Computed values

At the HSE06 ΔSCF on r²SCAN+rVV10 geometries level, a Cl atom (in Cl5Si2; bonded to Si; Cl-Si 2.09 Å) of reacted Si2Cl6 (split into Cl5Si2 (on Si) and Cl (on Si)) on bare Si(100) slab with p(2×2) dimer buckling (areal coverage of 0.85 per square nanometer) (remark: not checked against measurements; other products may be lower) shows a core-level Cl 2p3/2 binding-energy shift (relative to Cl bonded to Si in gaseous Si2Cl6) of -1.29 eV.
According to RPBE ΔSCF on r²SCAN+rVV10 geometries, a Cl atom (in ClSi; bonded to Si) of reacted SiCl4 (split into ClSi (on Mo) and 3 × Cl (on Mo)) on bare Mo(110) (coverage 0.89 per nm²) (remark: not checked against measurements; other products may be lower) has a core-level Cl 2p3/2 binding-energy shift (relative to Cl bonded to Si in gaseous SiCl4, after adding the adsorbate-free surface's work function) of -3.27 eV.
According to r²SCAN ΔSCF on r²SCAN+rVV10 geometries, a Cl atom (bonded to Ta) of intact adsorbed TaCl5 on bare Cu(111) (coverage 1.14 per nm²) (remark: not checked against measurements; a charge-transfer final state, so the main line may lie higher) has a core-level Cl 2p3/2 binding-energy shift (relative to Cl bonded to Ta in gaseous TaCl5, 2.27 Å from its heavy neighbour, after adding the adsorbate-free surface's work function) of -3.42 eV and a final-state (screening) part of the Cl 2p3/2 shift (relative to Cl bonded to Ta in gaseous TaCl5, 2.27 Å from its heavy neighbour, after adding the adsorbate-free surface's work function) of -2.32 eV.
According to PBEsol ΔSCF on r²SCAN+rVV10 geometries, a Cl atom (in AlCl2; bonded to Al) of reacted AlCl3 (split into AlCl2 (on Al and F) and Cl (on Al)) on F-covered AlN(0001) (3 F per 4 topmost Al) (areal coverage of 1.00 per square nanometer) (remark: not checked against measurements; the slab has an unscreened polarization field; other products may be lower) has a core-level Cl 2p3/2 binding-energy shift (relative to Cl bonded to Al in gaseous AlCl3) of -0.81 eV.
According to PBEsol ΔSCF on r²SCAN+rVV10 geometries, a Cl atom (in ClH2Si; bonded to Si) of reacted SiH2Cl2 (split into ClH2Si (on O) and Cl (on Ga)) on amorphous InGaZnO4 with a surface OH density of 6.9 nm⁻² (areal coverage of 0.86 per square nanometer) (remark: not checked against measurements; one small patch, and a learned potential made the glass; the surface is metastable, as it has a lower form; other products may be lower) has a core-level Cl 2p3/2 binding-energy shift (relative to Cl bonded to Si in gaseous SiH2Cl2) of -1.93 eV.
At the RPBE ΔSCF on r²SCAN+rVV10 geometries level, a Cl atom (bonded to S; one of 2 alike) of intact adsorbed SOCl2 on clean CoSi2(111) with the surface stacking sequence Si/Co/Si (areal coverage of 0.91 per square nanometer) (remark: not checked against measurements; at best metastable, as a reacted form is lower) shows a core-level Cl 2p3/2 binding-energy shift (relative to Cl bonded to S in gaseous SOCl2, after adding the adsorbate-free surface's work function) of -3.42 eV.
According to RPBE ΔSCF on r²SCAN+rVV10 geometries, a Cl atom (in Cl3Ti; bonded to Ti, and to Ru of the surface; one of 3 alike) of reacted TiCl4 (split into Cl3Ti (on Al and Ru) and Cl (on Al and Ru)) on clean (110) surface of RuAl (areal coverage of 1.00 per square nanometer) (remark: not checked against measurements; other products may be lower) has a core-level Cl 2p3/2 binding-energy shift (relative to Cl bonded to Ti in gaseous TiCl4, after adding the adsorbate-free surface's work function) of -2.59 eV.
According to RPBE ΔSCF on r²SCAN+rVV10 geometries, a Cl atom (in ClH2Si; bonded to Si, and to Ta of the surface) of reacted SiH2Cl2 (split into ClH2Si (on Ta) and Cl (on Ta)) on distorted cubic TaN(100) without adsorbates (areal coverage of 0.65 per square nanometer) (remark: not checked against measurements; the thin slab distorts; the surface is metastable, as it has a lower form; the slab is probably too thin, so it may be 0.4 eV off; other products may be lower) has a core-level Cl 2p3/2 binding-energy shift (relative to Cl bonded to Si in gaseous SiH2Cl2, after adding the adsorbate-free surface's work function) of -3.16 eV.